Relaxed structures from a DFT study of an O vacancy near the interface of SiO2 on the polar faces of Al0.25Ga0.75N

They can include metastable forms and reference structures, such as a clean host or a free molecule. Learned potentials proposed many of the starting structures, and made any amorphous part.

A periodic cell (Al20Ga59H6N75O72Si33), relaxed in r2SCAN:
265
Lattice="11.4786 0 0 -0.4415 11.4701 0 0.8757 -0.6175 24.9292" pbc="T T T"
N 8.569 7.097 0.576
N 9.441 4.141 0.731
N 3.366 5.788 0.68
N 0.23 6.461 0.739
N 2.335 8.854 0.704
N 1.839 0.41 0.792
N 10.289 1.072 0.826
N 7.201 1.878 0.84
N 1.038 3.392 0.806
N 6.283 4.894 0.771
N 5.5 7.959 0.783
N 10.738 9.575 0.816
N 7.667 10.289 0.793
N 4.556 11.077 0.76
N 4.113 2.692 0.94
Ga 11.195 4.719 1.348
Ga 8.074 5.378 1.337
Ga 1.962 7.084 1.334
Ga 10.342 7.704 1.267
Al 1.052 10.057 1.316
Ga 6.723 0.082 1.396
Ga 3.667 0.86 1.369
Al 0.538 1.635 1.368
Ga 8.991 2.371 1.392
Ga 2.797 4.019 1.368
Al 5.061 6.188 1.41
Ga 7.29 8.455 1.402
Ga 4.072 9.304 1.381
Al 9.412 10.817 1.394
Ga 5.891 3.157 1.49
N 10.297 7.72 3.244
N 1.082 10.007 3.244
N 6.776 0.092 3.336
N 3.692 0.87 3.327
N 0.593 1.645 3.255
N 8.969 2.397 3.334
N 2.81 4.013 3.324
N 11.181 4.695 3.294
N 8.048 5.435 3.299
N 5.027 6.217 3.306
N 1.991 7.005 3.325
N 7.19 8.471 3.324
N 4.133 9.222 3.348
N 9.418 10.781 3.273
N 5.908 3.204 3.406
Ga 1.912 0.345 3.896
Ga 10.313 1.111 3.913
Ga 4.112 2.67 3.949
Ga 1.037 3.427 3.92
Ga 9.414 4.192 3.939
Al 6.327 4.966 3.95
Al 3.273 5.746 3.933
Ga 0.186 6.478 3.905
Ga 8.549 7.209 3.941
Al 5.444 7.979 3.929
Al 2.376 8.768 3.918
Ga 10.774 9.51 3.879
Ga 7.209 1.878 3.981
Ga 7.658 10.276 3.953
Ga 4.563 11.039 3.955
N 1.929 0.351 5.839
N 6.335 4.967 5.84
N 3.247 5.75 5.834
N 5.43 8.017 5.829
N 2.402 8.744 5.846
N 10.77 9.516 5.827
N 10.321 1.107 5.852
N 7.196 1.842 5.916
N 4.119 2.657 5.891
N 1.003 3.439 5.863
N 9.455 4.203 5.884
N 0.193 6.447 5.877
N 8.539 7.238 5.885
N 7.627 10.309 5.902
N 4.6 11.019 5.916
Al 1.937 6.981 6.437
Al 6.768 0.092 6.504
Ga 3.695 0.85 6.489
Ga 0.612 1.628 6.483
Ga 8.989 2.392 6.467
Ga 5.901 3.185 6.508
Ga 2.783 3.957 6.468
Al 11.196 4.691 6.462
Ga 8.092 5.452 6.537
Ga 5.021 6.238 6.534
Ga 10.318 7.743 6.482
Ga 7.19 8.501 6.529
Al 4.147 9.257 6.469
Ga 1.054 10.038 6.469
Ga 9.437 10.783 6.469
N 11.195 4.663 8.347
N 1.941 6.955 8.338
N 6.77 0.108 8.398
N 3.676 0.889 8.445
N 0.654 1.58 8.426
N 8.989 2.38 8.385
N 2.816 3.917 8.403
N 10.292 7.771 8.427
N 4.19 9.231 8.383
N 1.073 10.097 8.434
N 9.45 10.769 8.402
N 5.873 3.226 8.461
N 8.047 5.437 8.489
N 5.072 6.241 8.524
N 7.147 8.477 8.489
Ga 2.388 8.758 8.919
Ga 10.319 1.102 8.994
Ga 7.22 1.909 9.036
Al 4.122 2.676 8.954
Ga 9.431 4.16 9.033
Ga 3.284 5.681 9.05
Ga 0.13 6.459 8.954
Ga 7.67 10.282 9.015
Ga 4.566 11.044 9.035
Al 1.962 0.37 9.059
Ga 1.041 3.39 9.053
Ga 8.531 7.234 9.121
Ga 10.789 9.537 9.093
Al 6.331 4.949 9.157
Al 5.432 8.006 9.168
N 4.093 2.73 10.79
N 2.372 8.682 10.849
N 10.315 1.117 10.897
N 9.447 4.098 10.943
N 0.165 6.484 10.878
N 7.708 10.288 10.929
N 2.001 0.386 11.009
N 7.27 1.915 10.984
N 1.006 3.308 10.997
N 3.214 5.72 11.037
N 4.541 11.022 11.025
N 6.325 4.933 11.121
N 8.553 7.234 11.06
N 10.84 9.575 11.09
Al 1.885 6.953 11.191
N 5.354 8.075 11.162
Ga 6.804 0.111 11.521
Ga 3.813 1.001 11.511
Ga 11.211 4.671 11.535
Al 0.566 1.54 11.576
Al 9.034 2.366 11.575
Ga 5.832 3.081 11.584
Ga 1.192 10.044 11.584
Ga 9.448 10.828 11.551
Ga 2.759 3.892 11.673
Ga 8.175 5.402 11.678
Ga 7.234 8.533 11.684
Al 3.952 9.331 11.656
Ga 4.98 6.214 11.83
Ga 10.345 7.737 11.757
O 5.095 1.968 13.023
O 2.663 9.72 13.09
O 11.738 0.972 13.2
H 2.813 3.793 13.192
O 6.973 -0.079 13.287
O 9.321 2.13 13.268
O 11.408 5.138 13.274
H 10.562 7.852 13.269
O 8.711 5.234 13.391
O 7.577 8.897 13.446
O 4.961 6.057 13.663
O 9.12 11.033 13.733
Si 10.317 1.085 13.973
Si 7.541 10.393 14.022
Si 10.102 5.233 14.201
Si 5.228 2.273 14.629
O 3.246 7.698 14.698
Si 2.995 9.285 14.669
O 6.4 3.417 14.759
O 4.402 10.047 14.833
Si 4.127 6.359 15.013
O 3.749 2.7 15.123
O 10.185 4.004 15.243
O 10.096 6.557 15.173
O 3.007 5.211 15.313
O 5.655 1.014 15.53
O 10.636 1.454 15.512
O 6.944 10.445 15.534
O 1.177 3.216 15.713
O 1.853 9.625 15.759
Si 5.399 10.906 15.776
Si 2.718 3.709 15.851
O 7.748 5.587 15.884
Si 11.087 2.946 16.03
Si 7.133 4.069 16.062
Si 8.938 6.666 16.279
O 5.035 6.578 16.381
O 8.597 8.255 16.513
O 10.844 9.695 16.539
O 8.153 3.012 16.744
O 5.933 4.252 17.14
Si 0.887 9.417 17.064
Si 9.43 9.413 17.305
O 4.896 10.551 17.258
O 3.042 3.663 17.416
O 10.64 3.055 17.596
O 8.553 10.751 17.598
Si 5.581 5.732 17.694
O 9.462 6.17 17.73
O 0.967 7.91 17.714
Si 9.081 2.962 18.086
O 1.317 10.542 18.174
O 6.914 6.255 18.515
Si 3.113 4.545 18.75
Si 5.323 -0.342 18.758
O 4.456 1.03 18.846
O 1.791 5.492 18.809
O 4.389 5.549 18.762
O 9.893 8.95 18.794
Si 8.424 0.046 18.932
O 8.899 1.58 18.884
Si 8.439 5.776 18.924
O 6.84 0.026 19.112
O 8.596 4.163 19.08
Si 1.372 7.043 19.053
O 2.699 7.787 19.588
Si 1.605 -0.421 19.726
O 4.321 9.936 19.695
O 3.306 3.401 19.88
O 2.206 1.046 20.049
Si 3.646 1.823 20.022
O 11.524 -0.489 20.137
O 11.64 6.946 20.148
Si 9.914 9.862 20.147
O 8.556 10.722 20.228
O 8.951 6.518 20.261
Si 3.197 9.049 20.458
O 1.914 10.005 20.689
Si 10.271 7.134 20.99
O 4.628 1.738 21.313
O 10.08 8.728 21.274
O 3.707 8.514 21.867
O 6.075 -0.273 22.455
O 10.283 6.38 22.45
Si 5.365 1.151 22.622
O 5.562 4.478 23.142
O 10.158 2.095 23.332
O 2.962 4.854 23.251
O 9.2 10.815 23.33
O 6.464 2.098 23.384
O 11.668 4.342 23.427
O 7.571 6.463 23.381
O 1.933 7.392 23.361
Si 3.112 8.534 23.445
O 1.311 0.69 23.455
O 8.949 4.449 23.514
O 4.925 6.874 23.542
O 2.11 9.873 23.5
O 4.013 0.772 23.59
O 6.948 8.971 23.578
Ga 1.402 5.693 23.71
Si 9.198 6.556 23.684
O 9.4 8.209 23.72
Ga 5.103 9.979 23.695
Ga 10.984 0.55 23.785
Ga 7.115 3.839 23.757
Si 4.379 5.291 23.802
Si 2.645 -0.058 23.943
Si 10.334 3.587 23.861
Si 6.405 7.413 23.971
Si 8.543 9.518 23.965
H 7.997 1.274 24.746
H 1.912 2.808 24.71
H 11.648 8.939 24.719
H 5.086 2.092 24.856

A periodic cell (Al20Ga59H6N75O72Si33, charge +1, net moment 1 μB), relaxed in r2SCAN:
265
Lattice="11.4786 0 0 -0.4415 11.4701 0 0.8757 -0.6175 24.9292" pbc="T T T"
N 2.288 8.857 0.48
N 3.347 5.796 0.65
N 8.544 7.081 0.578
N 9.42 4.134 0.721
N 0.194 6.459 0.693
N 4.541 11.084 0.716
N 1.829 0.441 0.788
N 10.281 1.072 0.809
N 7.186 1.877 0.828
N 1.02 3.4 0.791
N 6.264 4.897 0.756
N 5.487 7.963 0.754
N 10.704 9.571 0.793
N 7.654 10.287 0.772
N 4.099 2.702 0.916
Ga 11.171 4.717 1.342
Ga 8.054 5.368 1.345
Ga 1.931 7.056 1.28
Ga 10.31 7.698 1.261
Ga 4.059 9.293 1.307
Al 1.011 10.085 1.26
Ga 6.726 0.083 1.388
Ga 3.652 0.882 1.36
Al 0.517 1.651 1.373
Ga 8.977 2.365 1.389
Ga 2.779 4.021 1.356
Al 5.044 6.188 1.395
Ga 7.28 8.451 1.394
Al 9.394 10.823 1.389
Ga 5.878 3.16 1.481
N 0.58 1.645 3.249
N 10.28 7.719 3.226
N 1.08 9.996 3.177
N 6.758 0.087 3.314
N 3.683 0.871 3.302
N 8.956 2.394 3.324
N 2.795 4.016 3.303
N 11.167 4.697 3.278
N 8.032 5.432 3.295
N 5.01 6.219 3.283
N 1.975 7.019 3.257
N 7.172 8.472 3.308
N 4.099 9.219 3.268
N 9.405 10.782 3.26
N 5.894 3.205 3.391
Ga 1.902 0.341 3.876
Ga 10.3 1.111 3.915
Ga 4.099 2.674 3.942
Ga 1.024 3.429 3.917
Ga 9.399 4.19 3.938
Al 6.31 4.966 3.946
Al 3.257 5.752 3.91
Ga 0.17 6.481 3.891
Ga 8.531 7.207 3.937
Al 5.423 7.982 3.904
Al 2.359 8.768 3.897
Ga 10.763 9.508 3.859
Ga 7.646 10.274 3.949
Ga 4.546 11.034 3.937
Ga 7.193 1.878 3.976
N 1.919 0.345 5.813
N 10.31 1.107 5.844
N 6.319 4.969 5.83
N 3.23 5.756 5.808
N 5.411 8.024 5.801
N 2.392 8.744 5.814
N 10.764 9.517 5.802
N 7.183 1.84 5.903
N 4.106 2.657 5.876
N 0.994 3.439 5.851
N 9.444 4.204 5.875
N 0.186 6.45 5.854
N 8.526 7.24 5.873
N 7.616 10.31 5.888
N 4.587 11.014 5.89
Al 1.927 6.983 6.431
Al 6.756 0.09 6.498
Ga 3.684 0.849 6.48
Ga 0.604 1.626 6.474
Ga 8.977 2.391 6.465
Ga 5.889 3.185 6.505
Ga 2.773 3.961 6.462
Al 11.186 4.692 6.456
Ga 8.08 5.453 6.533
Ga 5.006 6.242 6.525
Ga 10.308 7.745 6.474
Ga 7.174 8.502 6.521
Al 4.133 9.257 6.465
Ga 1.045 10.037 6.463
Ga 9.428 10.781 6.462
N 11.189 4.665 8.337
N 1.935 6.959 8.325
N 6.761 0.107 8.387
N 3.671 0.889 8.432
N 0.649 1.578 8.413
N 8.98 2.38 8.379
N 2.813 3.919 8.393
N 10.285 7.772 8.414
N 4.179 9.232 8.374
N 1.067 10.095 8.422
N 9.442 10.767 8.39
N 5.866 3.225 8.453
N 8.04 5.438 8.479
N 5.062 6.243 8.511
N 7.137 8.479 8.476
Ga 2.38 8.758 8.928
Ga 10.313 1.101 8.988
Ga 7.212 1.907 9.038
Al 4.117 2.676 8.955
Ga 1.036 3.39 9.045
Ga 9.424 4.161 9.029
Ga 3.275 5.684 9.049
Ga 0.125 6.461 8.951
Ga 7.662 10.283 9.014
Ga 4.56 11.044 9.037
Al 1.958 0.37 9.053
Ga 8.523 7.236 9.116
Ga 10.781 9.537 9.089
Al 6.324 4.948 9.152
Al 5.424 8.008 9.166
N 4.093 2.727 10.791
N 10.313 1.116 10.889
N 9.444 4.098 10.937
N 0.16 6.486 10.87
N 2.366 8.683 10.86
N 7.704 10.289 10.926
N 2.001 0.386 11.001
N 7.267 1.913 10.983
N 1.005 3.307 10.986
N 3.209 5.721 11.034
N 4.54 11.022 11.024
N 6.325 4.931 11.113
N 8.547 7.237 11.053
N 10.834 9.576 11.083
Al 1.879 6.951 11.209
N 5.351 8.076 11.154
Ga 6.803 0.111 11.531
Ga 3.813 0.999 11.518
Ga 11.209 4.669 11.527
Al 0.564 1.54 11.568
Al 9.033 2.366 11.572
Ga 5.831 3.079 11.591
Ga 1.185 10.049 11.58
Ga 9.443 10.83 11.555
Ga 2.756 3.89 11.672
Ga 8.175 5.403 11.678
Ga 7.229 8.535 11.689
Al 3.951 9.333 11.668
Ga 4.983 6.214 11.82
Ga 10.339 7.737 11.753
O 5.102 1.964 13.037
O 2.698 9.729 13.112
O 11.743 0.963 13.188
H 2.808 3.781 13.191
O 6.977 -0.076 13.298
O 9.33 2.13 13.264
O 11.428 5.134 13.263
H 10.559 7.851 13.264
O 8.732 5.247 13.386
O 7.572 8.902 13.451
O 4.991 6.05 13.648
O 9.126 11.031 13.727
Si 10.327 1.083 13.968
Si 7.546 10.396 14.033
Si 10.125 5.229 14.195
Si 5.248 2.257 14.648
O 3.272 7.691 14.681
Si 3.035 9.281 14.687
O 6.431 3.394 14.772
O 4.446 10.024 14.878
Si 4.16 6.358 14.997
O 3.775 2.703 15.145
O 10.202 3.995 15.232
O 10.137 6.547 15.176
O 3.036 5.216 15.296
O 10.657 1.449 15.505
O 5.652 0.997 15.566
O 6.976 10.458 15.556
O 1.2 3.218 15.703
Si 2.736 3.721 15.845
O 1.926 9.615 15.817
Si 5.426 10.893 15.825
O 7.795 5.573 15.899
Si 11.111 2.943 16.02
Si 7.168 4.056 16.069
Si 8.988 6.656 16.29
O 5.082 6.582 16.357
O 8.665 8.251 16.531
O 10.937 9.663 16.619
O 8.18 2.994 16.755
O 5.967 4.256 17.145
Si 0.986 9.425 17.139
Si 9.499 9.391 17.342
O 4.944 10.514 17.317
O 3.042 3.712 17.416
O 10.672 3.054 17.589
O 8.623 10.733 17.628
Si 5.634 5.75 17.674
O 9.515 6.165 17.744
O 1.133 7.953 17.855
Si 9.118 2.956 18.088
O 1.409 10.563 18.243
O 6.964 6.265 18.506
Si 3.175 4.58 18.75
O 4.438 5.599 18.744
Si 5.392 -0.407 18.829
O 9.938 8.925 18.84
O 4.477 0.934 18.937
O 8.945 1.576 18.895
O 1.868 5.528 18.908
Si 8.48 5.769 18.927
Si 8.489 0.038 18.952
O 8.63 4.156 19.083
O 6.904 0.002 19.15
Si 1.453 7.063 19.195
Si 1.673 -0.378 19.778
O 4.459 9.848 19.809
O 3.404 3.423 19.855
O 2.722 7.781 19.911
Si 3.665 1.84 20.024
O 2.191 1.13 20.055
O 11.665 6.931 20.212
Si 9.966 9.841 20.186
O 11.168 10.923 20.212
O 8.976 6.498 20.282
O 8.63 10.734 20.258
Si 3.281 9.102 20.634
O 2.076 10.158 20.792
Si 10.286 7.114 21.022
O 4.612 1.802 21.343
O 10.094 8.706 21.32
O 3.729 8.673 22.16
O 6.119 -0.218 22.368
O 10.301 6.346 22.481
Si 5.373 1.189 22.603
O 5.523 4.472 23.121
O 2.927 4.972 23.211
O 1.634 7.388 23.228
O 10.079 2.061 23.343
O 9.234 10.784 23.309
O 1.314 0.723 23.433
O 6.458 2.111 23.399
O 11.658 4.236 23.391
O 7.558 6.444 23.359
O 8.936 4.455 23.512
O 4.926 6.894 23.526
Si 2.799 8.44 23.535
O 6.952 8.971 23.538
O 4.041 0.709 23.569
O 2.031 9.879 23.596
Ga 7.088 3.863 23.75
Ga 1.291 5.647 23.66
Si 9.187 6.51 23.687
O 9.382 8.169 23.725
Ga 5.262 10.095 23.669
Ga 10.982 0.552 23.77
Si 4.36 5.317 23.775
Si 2.632 -0.025 23.948
Si 10.296 3.551 23.856
Si 6.408 7.404 23.945
Si 8.567 9.501 23.95
H 7.998 1.284 24.734
H 1.877 2.809 24.696
H 11.56 8.927 24.697
H 5.086 2.111 24.835

A periodic cell (Al20Ga59H6N75O72Si33, charge +1, net moment 1 μB), relaxed in r2SCAN:
265
Lattice="11.4786 0 0 -0.4415 11.4701 0 0.8757 -0.6175 24.9292" pbc="T T T"
N 2.284 8.849 0.443
N 8.463 7.206 0.472
N 5.421 8.003 0.629
N 9.39 4.177 0.651
N 6.23 4.896 0.703
N 3.301 5.763 0.673
N 0.144 6.462 0.671
N 7.208 1.91 0.824
N 1.028 3.416 0.823
N 10.733 9.582 0.821
N 7.787 10.361 0.838
N 1.861 0.423 0.856
N 10.375 1.149 0.89
N 4.107 2.71 0.906
N 4.561 11.06 0.961
Ga 8.015 5.416 1.236
Ga 10.278 7.725 1.221
Ga 11.139 4.716 1.322
Al 5.027 6.196 1.331
Ga 1.897 7.033 1.259
Ga 7.217 8.546 1.315
Ga 4.042 9.239 1.283
Al 1.03 10.076 1.288
Ga 6.812 0.114 1.363
Ga 3.661 0.913 1.387
Al 0.582 1.679 1.445
Ga 9.004 2.409 1.37
Ga 2.781 4.015 1.392
Al 9.487 10.882 1.436
Ga 5.888 3.181 1.477
N 8.025 5.467 3.22
N 5.005 6.245 3.239
N 1.96 7.03 3.239
N 10.264 7.739 3.195
N 7.151 8.508 3.25
N 1.09 10 3.197
N 6.77 0.11 3.31
N 3.698 0.888 3.33
N 0.615 1.665 3.306
N 8.962 2.421 3.315
N 2.803 4.025 3.327
N 11.16 4.707 3.263
N 4.09 9.226 3.254
N 9.438 10.817 3.301
N 5.895 3.223 3.386
Ga 1.917 0.345 3.902
Ga 10.313 1.149 3.929
Ga 1.026 3.458 3.937
Ga 9.383 4.224 3.913
Al 6.311 4.995 3.906
Al 3.258 5.771 3.894
Ga 0.15 6.495 3.872
Ga 8.508 7.236 3.889
Al 5.425 7.996 3.882
Al 2.356 8.771 3.9
Ga 10.768 9.516 3.868
Ga 7.66 10.293 3.929
Ga 4.563 11.044 3.932
Ga 7.203 1.902 3.968
Ga 4.111 2.694 3.96
N 1.924 0.355 5.834
N 6.317 4.989 5.801
N 3.229 5.775 5.796
N 0.179 6.466 5.84
N 8.517 7.261 5.839
N 5.411 8.04 5.782
N 2.393 8.753 5.814
N 10.766 9.527 5.809
N 10.311 1.131 5.858
N 7.183 1.857 5.897
N 4.107 2.672 5.888
N 0.99 3.462 5.865
N 9.435 4.229 5.857
N 7.617 10.325 5.876
N 4.591 11.023 5.887
Al 1.92 6.994 6.426
Al 6.759 0.105 6.492
Ga 3.69 0.859 6.487
Ga 0.607 1.644 6.481
Ga 8.974 2.415 6.462
Ga 5.893 3.207 6.497
Ga 2.773 3.981 6.463
Al 11.176 4.712 6.452
Ga 8.073 5.477 6.515
Ga 5.005 6.258 6.51
Ga 10.297 7.757 6.465
Ga 7.172 8.52 6.507
Al 4.134 9.268 6.461
Ga 1.045 10.045 6.471
Ga 9.427 10.798 6.457
N 11.18 4.68 8.335
N 1.926 6.971 8.322
N 6.757 0.12 8.384
N 3.669 0.899 8.437
N 0.646 1.591 8.419
N 8.973 2.396 8.377
N 5.863 3.239 8.446
N 2.807 3.933 8.394
N 10.275 7.782 8.409
N 4.175 9.242 8.372
N 1.064 10.105 8.429
N 9.437 10.78 8.388
N 8.032 5.455 8.466
N 5.057 6.256 8.501
N 7.132 8.492 8.467
Ga 2.377 8.767 8.929
Ga 10.306 1.115 8.985
Ga 7.205 1.92 9.036
Al 4.113 2.689 8.952
Ga 1.028 3.405 9.045
Ga 9.414 4.177 9.025
Ga 3.27 5.697 9.046
Ga 0.117 6.474 8.952
Ga 7.656 10.294 9.013
Ga 4.557 11.054 9.04
Al 1.955 0.381 9.059
Al 6.319 4.962 9.143
Ga 8.514 7.249 9.113
Ga 10.774 9.548 9.088
Al 5.419 8.017 9.162
N 4.085 2.737 10.787
N 10.301 1.126 10.887
N 9.433 4.109 10.934
N 0.153 6.495 10.875
N 2.359 8.693 10.862
N 7.693 10.297 10.928
N 1.993 0.397 11.008
N 7.253 1.922 10.986
N 0.994 3.317 10.986
N 3.201 5.73 11.03
N 4.531 11.03 11.028
N 6.317 4.938 11.103
N 8.536 7.247 11.053
N 10.826 9.585 11.084
Al 1.873 6.961 11.211
N 5.342 8.081 11.157
Ga 6.793 0.118 11.537
Ga 3.806 1.012 11.529
Ga 11.198 4.677 11.527
Al 0.552 1.548 11.57
Al 9.021 2.376 11.57
Ga 5.817 3.088 11.59
Ga 1.177 10.059 11.586
Ga 9.433 10.839 11.552
Ga 2.747 3.899 11.669
Ga 8.163 5.411 11.675
Ga 7.219 8.544 11.695
Al 3.942 9.341 11.67
Ga 4.975 6.215 11.818
Ga 10.329 7.746 11.754
O 5.055 1.961 13.038
O 2.671 9.739 13.121
O 11.721 0.962 13.188
H 2.795 3.789 13.189
O 6.955 -0.063 13.307
O 9.313 2.134 13.262
O 11.399 5.123 13.27
H 10.539 7.854 13.268
O 8.703 5.24 13.388
O 7.538 8.912 13.462
O 4.986 5.987 13.642
O 9.1 11.034 13.739
Si 10.304 1.083 13.968
Si 7.517 10.406 14.049
Si 10.094 5.216 14.199
O 3.272 7.656 14.593
Si 5.198 2.246 14.652
Si 3.025 9.242 14.679
O 6.385 3.38 14.772
O 4.434 9.987 14.88
Si 4.143 6.328 14.976
O 3.732 2.696 15.17
O 10.165 3.985 15.241
O 10.108 6.531 15.185
O 3.008 5.205 15.308
O 10.629 1.441 15.509
O 5.596 0.981 15.563
O 6.943 10.469 15.576
O 1.159 3.218 15.728
Si 5.382 10.881 15.839
Si 2.696 3.718 15.872
O 7.759 5.564 15.9
O 1.945 9.502 15.855
Si 11.07 2.933 16.035
Si 7.122 4.05 16.063
O 5.049 6.585 16.342
Si 8.957 6.638 16.296
O 8.652 8.237 16.538
O 8.128 2.984 16.749
O 10.973 9.574 16.657
O 5.918 4.257 17.137
Si 1.018 9.331 17.187
O 4.864 10.51 17.321
O 2.981 3.721 17.448
Si 9.517 9.35 17.354
O 10.613 3.029 17.6
O 8.687 10.723 17.627
Si 5.591 5.753 17.663
O 9.474 6.147 17.756
O 1.146 7.88 17.957
Si 9.055 2.939 18.088
O 1.46 10.488 18.26
O 6.921 6.265 18.498
O 4.399 5.613 18.739
Si 3.173 4.548 18.8
Si 8.492 -0.005 18.941
O 8.847 1.558 18.887
Si 8.428 5.753 18.93
O 9.914 8.879 18.863
Si 4.94 10.948 18.87
O 6.922 -0.19 19.126
O 4.526 0.835 19.112
O 8.568 4.14 19.083
O 1.863 5.47 19.064
Si 1.411 7 19.321
Si 1.698 -0.388 19.765
O 4.447 9.656 19.762
O 3.505 3.379 19.867
O 2.137 1.154 19.963
Si 3.641 1.787 20.104
O 2.607 7.75 20.122
Si 9.978 9.823 20.188
O 11.201 10.87 20.192
O 8.898 6.482 20.298
O 11.579 6.841 20.285
O 8.659 10.742 20.272
Si 3.265 9.09 20.719
O 2.15 10.246 20.83
Si 10.19 7.109 21.052
O 10.063 8.703 21.333
O 4.371 1.701 21.545
O 5.883 -0.432 21.919
O 3.716 8.738 22.28
Si 5.353 0.945 22.573
O 10.101 6.483 22.583
Ga 6.126 9.666 22.835
O 5.374 4.213 23.202
O 11.482 4.293 23.249
O 1.596 7.309 23.186
O 6.474 1.856 23.312
O 8.763 4.11 23.346
O 2.786 4.753 23.294
O 7.372 6.328 23.328
O 10.219 1.933 23.353
O 1.62 0.873 23.47
O 4.713 6.687 23.473
O 8.643 8.356 23.544
O 10.197 10.452 23.528
Ga 1.201 5.579 23.646
Si 2.701 8.387 23.555
O 7.475 10.674 23.583
O 4.274 0.374 23.731
Ga 7.013 3.653 23.677
Si 8.937 6.765 23.666
O 1.941 9.833 23.674
Ga 11.329 0.624 23.842
Si 10.205 3.482 23.762
Si 4.236 5.127 23.798
Si 6.164 7.364 23.772
Si 2.756 -0.1 24.021
Si 8.794 9.883 24.006
H 8 1.259 24.729
H 1.929 2.78 24.727
H 11.576 9.049 24.729
H 5.068 2.087 24.819
